DFT results

r2SCAN+rVV10 predicts that a full inhibitor layer of 1,3-diisopropylimidazol-2-ylidene (bound by IiPr → C9H15N2* + ½ H2) on bare ruthenium(0001) (in-plane cell area 1.57 nm², areal density of 1.9 molecules/nm²) has a mean nitrogen-ruthenium bond length to the surface of 2.21 Å, a mean carbon-ruthenium bond length to the surface of 2.23 Å, a mean net Bader charge of the largest adsorbed fragment per molecule of -0.70 e and a shift in the slab cell's dipole moment on inhibitor coverage, relative to the uninhibited surface (positive end towards vacuum counted as positive) of 2.19 e Å.